Within GGA-PBEsol, polar orthorhombic (Pca21) ZrO2 with Sr on 3.12% of the cation sites and compensating vacancies on 1.56% of the O sites (clamped to the polar phase's (001) plane at +2% biaxial strain, in its own lowest orientation, one quasi-random Zr31SrO63 cell) (remark: not checked against measurements) is found to have a shortest edge of the pseudocubic cell of 4.997 Å, a middle edge of the pseudocubic cell of 5.157 Å and a longest edge of the pseudocubic cell of 5.372 Å.

H interstitial in amorphous Ga-Zn-O (Ga:Zn = 5:1) (number of atoms: 174, sample index: 8) was studied in HSE06 hybrid DFT (remark: a learned potential made the glass; not checked against measurements; the RPA puts such levels lower in energy), where its transition level below conduction band (+1/-1, between each charge's most stable site, counting only the hydride at -1) equals -0.25 eV and its transition level below conduction band (+1/-1, between each charge's most stable site) equals -0.16 eV.